OH-terminated amorphous SiO$_2$ (4.1 OH nm⁻²), Zn atom (bonded to 3 O of the surface) of the adsorbed product of the step O-H* + O-ZnMe* → (O)2Zn* + CH4 (earlier: ZnMe2 binds at O-H and loses Me as CH4), surface concentration Γ = 0.69 nm⁻²; r2SCAN+rVV10 (remark: one small patch, and a learned potential made the glass; the surface is metastable, as it has a lower form; the product may have lower forms); minimum adsorbate–substrate bond length d(Zn–O): 1.80 Å; largest Zn(adsorbate)–O(surface) bond distance: 2.25 Å; perpendicular height above the outermost heavy atom of the adsorbate-free substrate: -0.6 Å
fluorinated wurtzite ZnO(10-10), with 11.9 F per nm², surface Zn atom (bonded to 2 O and 2 F, and to F of the adsorbate; 2.7 Å below the adsorbate-free surface's top heavy atom) beside reacted XeF2 (split into FXe (on O) and F (on Zn)), coverage 0.75 per nm²; r2SCAN+rVV10 (remark: the surface is metastable, as it has a lower form; other products may be lower); shortest Zn–O bond: 1.95 Å; maximum Zn–O bond length: 1.96 Å; shortest Zn–F bond: 2.00 Å; maximum Zn–F bond length: 2.12 Å; length of the Zn-F bond to the adsorbed species: 2.08 Å